DFT results

Q: What does SevenNet-0 (machine-learned potential) give for ordered InGa₀.₅Al₀.₅S₃ (No. 146)?
A: The E_f is -0.60 eV/atom.